Simulation summary

ordered W0.75Mo0.25Se2 [Pmm2], (010) plane strained biaxially by -1% by PBE+D3(BJ) → longest center-to-vertex distance in the Mo coordination polyhedron 2.525 Å, out-of-plane strain normal to (010) 0.394 %
MoWSe2Te2 [Cm], under uniaxial strain of +1.2% in the [010] direction by rev-vdW-DF2 → longest center-to-vertex distance in the Mo coordination polyhedron 2.734 Å, ⟨ε⊥⟩ -0.259 %